DFT results

DFT (r2SCAN) gives the (110) surface of B2 TiRu (8.6 Å thick) a surface energy of 2.80 J/m2. DFT (PBEsol) gives the (11-20) surface of ordered Si0.5Ge0.25Sn0.25 (space group P3m1) (6.1 Å thick hydrogen-passivated film) an ionization energy of 5.05 eV.